DFT results

Calculations on LiPb2CeS4 (No. 10) with r²SCAN yield a mean electron effective mass of 4.10 m_e.

With r²SCAN, we obtain for Pb2PtF8 (No. 12) a mean electron effective mass of 0.79 m_e.

With r²SCAN, we obtain for NaSc(BH4)4 (No. 63) a mean electron effective mass of 2.00 m_e.

With r²SCAN, we obtain for Cs2CePd3F12 (No. 166) a mean electron effective mass of 28.00 m_e.

With r²SCAN, we obtain for TlCaIO6 (No. 163) a mean electron effective mass of 0.43 m_e.

Calculations on Fe5Ge3O12 (No. 43) with r2SCAN+U yield a mean electron effective mass of 6.00 m_e.

Calculations on In2WO6 (No. 19) with r²SCAN yield a mean electron effective mass of 2.60 m_e.

Calculations on molybdenum dioxide (MoO2) (No. 160) with r2SCAN+U+rVV10 yield a mean electron effective mass of 0.59 m_e.

Calculations on TlTaO3 (No. 163) with r2SCAN+rVV10 yield a mean electron effective mass of 0.52 m_e.

Calculations on ZnInAlF6 (Imma) with r²SCAN yield a mean electron effective mass of 1.50 m_e.

Calculations on Na3EuTi2Nb2O12 (No. 1) with r²SCAN yield a mean electron effective mass of 14.00 m_e.

With r2SCAN+U, we obtain for Sr3Mn2TiO9 (No. 164) a mean electron effective mass of 0.61 m_e.